Within harmonic transition-state theory on RPBE//rev-vdW-DF2, the reaction IrCl(CO)3* → IrCl(CO)2* + CO* on Si-terminated IrSi(011) (axes b < a < c) precovered with 7.6 I per nm² (1.57 nm² cell) (remark: no saddle was found on the path; may be too fast, as any rise to the separated fragments isn't counted; the reactant is unbound in this method, so this means little) is found to have a log10 of the forward rate constant in s⁻¹ at 200 °C of 7.7, a log10 of the forward rate constant in s⁻¹ at 300 °C of 9.1 and a log10 of the forward rate constant in s⁻¹ at 400 °C of 10.1.
gaseous ReMe (name: methylrhenium) was studied in G0W0@ωB97X-D3(BJ)//ωB97X-D3(BJ) (remark: not checked against measurements), where its binding energy of occupied level 7, counted from the highest, with levels of like energy grouped equals 22.0 eV.
One impact of a neutral 75 eV Ar atom on initially clean buckled-dimer Si(100)-p(2×2) with 13.5 F atoms added per nm² (incident along the normal, aimed at a point 0.1 Å from the middle of the widest gap between the top atoms, on a line that passes 1.44 Å from F 0.5 Å below the top and 0.89 Å from Si 3.5 Å below the top, slab at 0 K, depths below the host's highest atom, negative above it) was studied in r2SCAN molecular dynamics (remark: one trajectory, not a mean), where its projectile–nearest-atom separation at 0.7 fs equals 3.25 Å, its projectile–nearest-atom separation at 4.1 fs equals 2.89 Å, its projectile–nearest-atom separation at 7.5 fs equals 2.65 Å, its projectile–nearest-atom separation at 10.9 fs equals 2.14 Å, its projectile–nearest-atom separation at 14.4 fs equals 1.76 Å and its projectile–nearest-atom separation at 17.9 fs equals 1.66 Å.
the reaction Ru(MeCp)2* + O* → Ru(cyclo[C(CH2)CHCHCHCH])(MeCp)* + OH* on Ru(0001) precovered with 7.5 O per nm² (1.59 nm² cell) was studied in optB88-vdW//rev-vdW-DF2 (remark: the same calculation in rev-vdW-DF2 missed its lab check on clean surfaces' barriers), where its activation barrier with respect to the separately adsorbed reactants equals 1.47 eV.
Within r2SCAN, an O atom (bonded to 3 Ga; 2.54 Å from the defect) at interstitial H (charge -1; as H on metal; nearest metals Ga at 1.6 Å, In at 2.1 Å, Ga at 3.0 Å, Ga at 3.0 Å and Ga at 3.3 Å) in amorphous In-Ga oxide (In:Ga = 1:5) (remark: such values missed their lab check; a learned potential made the glass; usually not the lowest form at this charge) is found to have a ¹⁷O C_Q of 5.87 MHz and an electric field gradient asymmetry parameter of 0.24.
Mo(CO)6 adsorbed on bare hexagonal La2O3(0001) (coverage 0.83 per nm², intact) was studied in r2SCAN+rVV10 (remark: a bond of the surface opens), where its minimum O-La distance between adsorbate O and surface La equals 2.53 Å, its minimum C-La distance between adsorbate C and surface La equals 3.06 Å, its minimum C-O distance between adsorbate C and surface O equals 1.25 Å, its largest change in Mo–C bond distance upon adsorption equals 0.208 Å and its largest change in C–O bond distance upon adsorption equals 0.206 Å.
Within r2SCAN+rVV10, a 3-atom Au cluster on Mo(110), with half a layer of O in threefold hollows (2×1) (lowest heaped or upright form) is found to have a shortest intracluster Au–Au distance of 2.62 Å, a d_min to surface Mo of 2.70 Å, a Bader net charge on the supported cluster (positive = electron-deficient) of -0.71 e, a total Hirshfeld spin moment of the cluster of 0.0 Bohr magnetons and an E_adh (vs. isolated cluster at its as-adsorbed geometry, positive if bound) of 5.82 eV.
Within optB86b-vdW on r2SCAN geometries, interstitial Nb (Nb_i) diffusion in TiAlN2 (I4_1/amd) (an ordered alloy) (remark: not checked against measurements; a lower path may be missing) is found to have a migration energy for three-dimensional diffusion of 3.19 eV and a highest saddle-point energy along the Nb diffusion path relative to bulk Nb of 11.49 eV.
Within PBEsol, Ca/Zr co-doped SrTiO3 perovskite (1 Ca replacing Sr and 1 Zr replacing Ti per 8 f.u.) (one quasi-random cell, stress-free, space group P1, pseudocubic axes a ≤ b ≤ c) (remark: the same calculation in r2SCAN+rVV10 missed its lab check; the perovskite cell's tilts and polarity may come from its cation order; the cell is polar, so this may be a frozen ferroelectric's response; omits the quantum motion that keeps real SrTiO3 non-polar) is found to have a soft-mode frequency ωs in the a direction of 129 1/cm, a polar soft-mode frequency ωSM along b of 81 1/cm, a soft phonon frequency for polarization along c of 74 1/cm, a soft-mode fraction of the ionic dielectric constant along a of 0.11, a Δε_soft/ε_ion along b of 0.13 and a soft-mode share of the c-axis lattice permittivity of 0.11.
Within r2SCAN, an In atom (neighbours O at 2.12, 2.13, 2.15, 2.15, 2.31 and 2.33 Å; nearest metal Ga at 3.11 Å; 4.89 Å from the defect) at an O vacancy (charge +1; the missing O was bonded to 1 In and 2 Ga; nearest metals Ga at 1.6 Å, In at 1.8 Å, Ga at 2.6 Å, Ga at 3.3 Å and In at 3.4 Å) in amorphous InGaO_x (In/Ga = 1/2) (remark: a learned potential made the glass; this form is never the stable one in HSE06) is found to have an atomic s spin population ρs in the PAW sphere of 0.001 electrons, a p component of the local spin magnetization in the PAW sphere of 0.001 electrons and a nd↑ − nd↓ in the atom's PAW sphere of 0.001 electrons.
A nearest-neighbor Fe_Ga–F_O pair in beta-gallia (charge +1, spin 5/2, on the O site with 3 Ga at a mean 1.91 Å and the Ga site with 6 O at a mean 2.00 Å, about C1 symmetry, nucleus: Fe with 5 O at 1.93 to 2.10 Å and 1 F at 2.19 Å, part of the defect and with the most spin) was studied in r2SCAN on HSE06 geometries (remark: transition-metal guests' couplings missed their lab check; the orbital term is left out, and may be large), where its A_iso(⁵⁷Fe) equals -15.6 MHz and its ⁵⁷Fe dipolar hyperfine parameter A_dip (A∥ = A_iso + 2A_dip) equals 0.18 MHz.
Within HSE06-D3(BJ)//r2SCAN+rVV10, the reaction La(NMe2)2* + Cl* + HNMe2(g) → La(NMe2)3* + HCl(g) at a top La atom (originally bonded to 8 Cl) on (10-10) surface of LaCl3 (1.96 nm² cell) (remark: not checked against measurements; a state may be metastable) is found to have a reaction energy of the ligand's uptake of 1.97 eV.